Computed values

Crystal, Symmetry, System, Method, Result
InAl4As3Sb2, Imm2, "(100) surface, 8.4 Å film", HSE06, calculated energy gap 1.35 eV
ScRhPt2, "C2/m, #12", -, SOGGA11, average volume per atom 15.6 Å³ per atom